Calculated properties

At the SevenNet-l3i5 (machine-learned potential) level, Hf$_4$AlN$_3$ (#194) shows a formation energy of -1.46 eV/atom.